Task: estimate the PW91 result for a thin film exposing the (001) face of TiSi₂ (approximately 7 Å thick).
Answer: electronic DOS in a window of about ±0.2 eV centered on the Fermi energy 0.454 states/eV per atom

Task: estimate the PBEsol result for a (110) film of LiRuGa2 (about 11 Å thick, with In for the outermost Ga).
Answer: electronic DOS in a window of about ±0.2 eV centered on the Fermi energy 0.523 states/eV per atom

Q: What does PBE give for the (110) surface of Li2CaSi [P4/mmm] (5.0 Å film) (remark: doubtful)?
A: The electronic DOS in a window of about ±0.2 eV centered on the Fermi energy is 0.594 states/eV per atom.

Task: estimate the PBE result for a (111)-oriented fcc Co surface (film 10.1 angstroms in thickness).
Answer: electronic DOS in a window of about ±0.2 eV centered on the Fermi energy 1.147 states/eV per atom, spin polarization near EF -73.58 % and largest on-site spin moment 1.734 μ_B

Q: What does r2SCAN+rVV10 give for a two-dimensional structure of WSTe [Pm] (1L nanosheet) (remark: doubtful)?
A: The electronic DOS in a window of about ±0.2 eV centered on the Fermi energy is 0.132 states/eV per atom.

Task: estimate the PBEsol result for FeMnVTi [P4mm] (remark: doubtful).
Answer: electronic DOS in a window of about ±0.2 eV centered on the Fermi energy 0.316 states/eV per atom

Q: What does PBE give for the (100) surface of CoCu2 [C2/m] (12.2 Å film)?
A: The electronic DOS in a window of about ±0.2 eV centered on the Fermi energy is 0.979 states/eV per atom, the spin polarization near EF is -62.22 % and the largest on-site spin moment is 1.572 μ_B.

Q: What does rev-vdW-DF2 give for WNbSi₄ [C2/m]?
A: The electronic DOS in a window of about ±0.2 eV centered on the Fermi energy is 0.261 states/eV per atom.

Q: What does PBEsol give for the (11-20) surface of NbVN2 [P3m1] (4.6 Å film)?
A: The electronic DOS in a window of about ±0.2 eV centered on the Fermi energy is 0.488 states/eV per atom.

Task: estimate the PBE result for a (0001)-oriented hexagonal NbSi₂ surface (film 6.6 angstroms in thickness).
Answer: electronic DOS in a window of about ±0.2 eV centered on the Fermi energy 0.876 states/eV per atom

Task: estimate the AM05 result for a (112̄0)-oriented alpha-Ti surface (film 10.3 angstroms in thickness) (remark: doubtful).
Answer: electronic DOS in a window of about ±0.2 eV centered on the Fermi energy 1.159 states/eV per atom

Task: estimate the r2SCAN result for the (10-11) surface of Ni3S2 [R32] (4.1 Å film).
Answer: electronic DOS in a window of about ±0.2 eV centered on the Fermi energy 0.733 states/eV per atom

Q: What does PBE+D3(BJ) give for HfSTe [P3m1]?
A: The electronic DOS in a window of about ±0.2 eV centered on the Fermi energy is 0.222 states/eV per atom and the ⟨vF⟩ is 3.881 10⁵ m/s.

Q: What does PBE give for ordered Sn₀.₂₅Si₀.₂₅Ge₀.₅ [P3m1]?
A: The electronic DOS in a window of about ±0.2 eV centered on the Fermi energy is 0.080 states/eV per atom.

Task: estimate the WC result for a (110)-oriented ordered RuGe₀.₅Si₀.₅ surface [P4/mmm] (film 4.2 angstroms in thickness).
Answer: electronic DOS in a window of about ±0.2 eV centered on the Fermi energy 0.885 states/eV per atom

Q: What does PBEsol give for a (101̄0)-oriented Nb₂C surface [P3̄m1] (film 10.8 angstroms in thickness)?
A: The electronic DOS in a window of about ±0.2 eV centered on the Fermi energy is 0.708 states/eV per atom.

Q: What does PBEsol give for a (100)-oriented ordered Mg₀.₅Zn₀.₅ surface [Pmmn] (film 4.7 angstroms in thickness) (remark: doubtful)?
A: The electronic DOS in a window of about ±0.2 eV centered on the Fermi energy is 0.394 states/eV per atom.

Q: What does LDA give for a (112̄0)-oriented CrTiC₂ surface [R3̄m] (film 7.3 angstroms in thickness) (remark: doubtful)?
A: The electronic DOS in a window of about ±0.2 eV centered on the Fermi energy is 0.573 states/eV per atom.

Q: What does WC give for Cu₃InO₂ [R3̄m] (remark: doubtful)?
A: The electronic DOS in a window of about ±0.2 eV centered on the Fermi energy is 0.079 states/eV per atom.

Task: estimate the r2SCAN result for a (112̄0)-oriented SnCdSb₂ surface [R3m] (film 6.9 angstroms in thickness).
Answer: electronic DOS in a window of about ±0.2 eV centered on the Fermi energy 0.510 states/eV per atom

Q: What does r2SCAN give for a (100)-oriented WGeSn surface [C2/m] (film 4.3 angstroms in thickness)?
A: The electronic DOS in a window of about ±0.2 eV centered on the Fermi energy is 1.125 states/eV per atom.

Q: What does PBE give for a thin film exposing the (001) face of HfC (thickness ~12 Å, Nb replacing the outermost Hf atoms)?
A: The electronic DOS in a window of about ±0.2 eV centered on the Fermi energy is 0.170 states/eV per atom.

Task: estimate the PBEsol result for the (10-10) surface of Ni6AuCu2Sn3 [P-3m1] (7.3 Å film).
Answer: electronic DOS in a window of about ±0.2 eV centered on the Fermi energy 0.705 states/eV per atom

Task: estimate the PBE result for a (001)-oriented AlMoB MAB phase surface (film 9.3 angstroms in thickness).
Answer: electronic DOS in a window of about ±0.2 eV centered on the Fermi energy 0.437 states/eV per atom

Task: estimate the PBE result for a two-dimensional structure of ReMoS₄ [C2/m] (2L).
Answer: electronic DOS in a window of about ±0.2 eV centered on the Fermi energy 0.465 states/eV per atom

Task: estimate the PBE result for a (0001)-oriented corundum-type V₂O₃ surface (film 4.8 angstroms in thickness).
Answer: electronic DOS in a window of about ±0.2 eV centered on the Fermi energy 0.651 states/eV per atom, spin polarization near EF 97.19 % and largest on-site spin moment 1.898 μ_B

Q: What does optB88-vdW give for a (001) film of Hf3C2N (about 14 Å thick, with P for the outermost C)?
A: The electronic DOS in a window of about ±0.2 eV centered on the Fermi energy is 0.497 states/eV per atom.

Q: What does r2SCAN give for a (111) film of In (about 10 Å thick, with Sr for the outermost In) (remark: doubtful)?
A: The electronic DOS in a window of about ±0.2 eV centered on the Fermi energy is 0.834 states/eV per atom.

Q: What does PBE give for a (101)-oriented γ-ZrH surface (film 5.4 angstroms in thickness)?
A: The electronic DOS in a window of about ±0.2 eV centered on the Fermi energy is 1.058 states/eV per atom.

Task: estimate the LDA result for a (112̄0)-oriented ZnCuSe₂ surface [R3m] (film 7.8 angstroms in thickness).
Answer: electronic DOS in a window of about ±0.2 eV centered on the Fermi energy 0.557 states/eV per atom

Task: estimate the r2SCAN result for body-centered cubic Mo.
Answer: electronic DOS in a window of about ±0.2 eV centered on the Fermi energy 0.569 states/eV per atom and ⟨vF⟩ 8.436 10⁵ m/s

Q: What does optB88-vdW give for Fe₃Mn₂ [Fmmm]?
A: The electronic DOS in a window of about ±0.2 eV centered on the Fermi energy is 1.268 states/eV per atom, the spin polarization near EF is 49.02 % and the largest on-site spin moment is 2.074 μ_B.